Compound, Theory, Remark, Static relative permittivity
"non-crystalline SiO2-TiO2-Al2O3-B2O3 (26.4 mol% TiO2, 12.1 mol% Al2O3 and 2.9 mol% B2O3, balance SiO2)", r²SCAN, a learned potential made the glass, 5.96